Computed values

| formula | system | theory | remark | computed centroid of the Bi s-derived gap state above the VBM [eV] | computed bottom of the Bi s level in the gap, above the valence band edge [eV] | computed upper band edge of the Bi s-derived gap state, measured from the VBM [eV] | fractional occupation of the Bi s level in the band gap [%] | Bi localization of the in-gap Bi-s level [%] |
|---|---|---|---|---|---|---|---|---|
| In2O3 (Ia-3) with Bi on 3.12% of the In sites (9.5×10²⁰ cm⁻³) | periodic array of neutral dopants, site beside 6 O, at the undoped r2SCAN lattice, site symmetry -3, no spin-orbit coupling | HSE06 on r²SCAN geometries | not checked against measurements; another form is close in energy, and other methods may prefer it | 1.23 | 1.22 | 1.24 | 100 | 27 |